DFT results

crystal	symmetry	case	theory	remark	result
Y₄GaInN₆	No. 12	-	mBEEF	-	hole mass (harmonic mean over directions) 0.580 m_e
BaCa₅O₆	No. 12	on the lattice of BaSr5O6	PBEsol	doubtful	hole mass (harmonic mean over directions) 0.911 m_e
BaBi2In2O7	R32	-	PBEsol	doubtful	hole mass (harmonic mean over directions) 2.942 m_e
KAgHgS₂	No. 12	+3% biaxial strain in the (010) plane	r2SCAN	doubtful	hole mass (harmonic mean over directions) 0.356 m_e
Gd₂CN₂O₂	No. 164	-	PBEsol	-	hole mass (harmonic mean over directions) 2.575 m_e; largest spin moment on one atom 6.849 μB
GaSeS	No. 2	-	r²SCAN+D3(BJ)	doubtful	hole mass (harmonic mean over directions) 1.060 m_e
KLiZn₃O₄	No. 8	+1% biaxial strain in the (001) plane	LDA	-	hole mass (harmonic mean over directions) 1.081 m_e
C₁₀H₁₀Cl₄N₂Pt	No. 12	-	HISS	doubtful	hole mass (harmonic mean over directions) 5.087 m_e